crystal  space group  method  formation energy from the elements [eV/atom]
Cs2Mo3O9(SeO3)  P63  DFT-r2SCAN  -2.00